DFT results

Within PET-MAD-S 1.6 (machine-learned potential), the (110) face of Zr4NbZn5 [P4/mmm, no. 123] (7.1-Å-thick slab) is found to have a γ_surf of 1.88 J m-2.
The (10-10) face of Zr3Rh2PdAl3 [P-62m, no. 189] (18.5-Å-thick slab) was studied in DFT-HSE06, where its theoretical bandgap equals 0.00 eV.
A neutral vacant In site (site 1 of 3) in Y2AuIn8 [P4/mmm, no. 123] (33-atom supercell, referenced to the pure elements) was studied in DFT-HSE06 (remark: doubtful: it includes the strain energy of another functional's geometry), where its formation enthalpy equals 0.88 eV.
Within DFT-HSE06, an Au atom occupying a Zn lattice site in BaZnSn2 [C2/c, no. 15] (1/8 substitution) is found to have a ΔE_sub of -0.50 eV.
Within HISS, the (010) face of KAuCl2 [C2/m, no. 12] (14.8-Å-thick slab) is found to have a theoretical bandgap of 5.50 eV.
Within DFT-r2SCAN, the (010) face of Pd3Au4 [Immm, no. 71] (9.8-Å-thick slab) is found to have an electronic density of states near the Fermi level (within about 0.2 eV) of 0.561 states/eV per atom.
Within PET-OMAD-S+D3(BJ) (machine-learned potential), Cd8Te3Se4S [P3m1] is found to have an enthalpy of formation of -0.41 eV per atom.
Within HISS, the (101) face of Mg4ScZn5 [P4/mmm, no. 123] (12.8-Å-thick slab) is found to have an electron work function of 3.86 eV.
HfP2O6Cl2 [P-3m1, no. 164] was studied in HSE12s, where its theoretical bandgap equals 6.29 eV.
Au2AgZn4 [R-3m, no. 166] was studied in r2SCAN+SOC, where its electronic density of states near the Fermi level (within about 0.2 eV) equals 0.259 states/eV per atom.
Within DFT-PBEsol, neutral interstitial N in CaPdIn5 [P4/mmm, no. 123] (28-atom supercell, referenced to the pure elements) (remark: doubtful) is found to have a formation enthalpy of 0.61 eV.
Sc6ZnTe2 [P-62m, no. 189] was studied in DFT-PBEsol, where its second-order elastic constant C33 equals 115.4 GPa, its second-order elastic constant C44 equals 60.88 GPa, its ν (Hill average) equals 0.238, its polycrystalline longitudinal sound velocity equals 5.295 km/s, its transverse acoustic velocity vT in polycrystalline form equals 3.103 km/s and its Debye temperature (elastic) equals 368.4 K.
Within DFT-r2SCAN, a Cd atom occupying a Mg lattice site in MgYNiCu [F-43m, no. 216] (1/8 substitution) is found to have an electronic density of states near the Fermi level (within about 0.4 eV) of 0.648 states/eV per atom.
The (001) surface of Au5Ag6Ga [Immm] (11.9 Å film) was studied in DFT-r2SCAN, where its γ_surf equals 1.01 J m-2.
Within DFT-HSE06, the (001) face of Mg2CuAs2O8 [P-1, no. 2] (6.2-Å-thick slab) is found to have a maximum local spin moment of 0.760 μB.
A neutral vacant As site (site 4 of 4) in InGa5P2As4 [Cm, no. 8] (36-atom supercell, referenced to the pure elements) was studied in DFT-PBEsol (remark: doubtful), where its formation enthalpy equals 3.00 eV.
Within N12, an Ag atom occupying a Cu lattice site in CuBC4N4 [P-43m, no. 215] (1/4 substitution) is found to have a ΔE_sub of 0.85 eV.
Within r2SCAN+SOC, a neutral Hf vacancy (next to 1 C and 3 N) in Hf2CN [R3m] (28-atom cell) is found to have an electronic density of states near the Fermi level (within about 0.4 eV) of 0.225 states/eV per atom.
The (001) face of ZrNiSi2 [Cmcm, no. 63] (13.4-Å-thick slab) was studied in MACE-MPA-0 (machine-learned potential), where its γ_surf equals 1.54 J m-2.
Cu2Au2In5Sn3 [Fmm2] was studied in DFT-PBEsol, where its volume equals 22.4 Å³/atom.
Within DFT-r2SCAN, an Au atom occupying a Rh lattice site in SrRhZnIn [R3m, no. 160] (1/8 substitution) is found to have an electronic density of states near the Fermi level (within about 0.4 eV) of 0.527 states/eV per atom.
The (11-20) surface of CdHg3Se2Te2 [R3m] (8.9 Å film) was studied in DFT (LDA), where its theoretical minimum direct energy gap equals 0.809 eV.
Within r2SCAN+SOC, the (11-20) face of CuSiAsS [R3m, no. 160] (5.6-Å-thick slab) is found to have an electron work function of 5.36 eV.
Within evGW0@r2SCAN, an Y atom occupying a La lattice site in LiLa2FeO6 [R-3, no. 148] (1/8 substitution) (remark: not the ground state) is found to have a theoretical largest Eg near the Fermi energy of 3.053 eV and a theoretical energy separation between the highest filled and lowest empty states of 3.053 eV.